DFT results

missing nitrogen atom with 2 added hydrogen atoms near the GaN(0001)/Al<sub>2</sub>SiO<sub>5</sub> interface, 1.5 Å into the GaN from interface 1, the Ga face, (0001), of GaN against Al2SiO5 by TASK (remark: one site in one model; the defect moves or rebonds away from this site; includes a wider rearrangement of the stack; its depth differs with its charge; the same calculation in HSE06 missed its lab check) -> defect transition level (+3/+1) above E<sub>V</sub> of GaN 1.21 eV